Calculated properties

Calculations on the La(Zr)-V(O) associate in monoclinic O2Zr (P21/c) (S = 1/2 center of charge 0 and roughly C1 symmetry, on the O site coordinated by 3 Zr at 2.09 Å on average) with PBEsol on HSE06 geometries yield a net spin on all the La atoms of 0.18 electrons, a net spin on all the O atoms of 0.30 electrons and a net spin on all the Zr atoms of 0.52 electrons.

Calculations on substitutional vanadium on the La site in hexagonal La2O3 (spin-1/2 center with charge +1, near-Cs symmetry) with hybrid DFT (HSE06) yield a net spin on all the La atoms of 0.01 electrons, a net spin on all the O atoms of 0.05 electrons and a net spin on all the V atoms of 0.94 electrons.